tetragonal AuNi₂Y₃ in P4/mmm
functional: PET-OMat-S (machine-learned potential)
lowest Γ-point phonon frequency excluding acoustic modes (imaginary reported as negative): 50.22 1/cm